Simulation summary

[v2-sregTM] Au5Ag4Al in P4/mmm: calculated band-gap energy = 0.00 eV
[r2SCAN] CsNaPtAs2 in C2/c, neutral As monovacancy, 30-atom cell, from the pure elements: ΔEf = 1.91 eV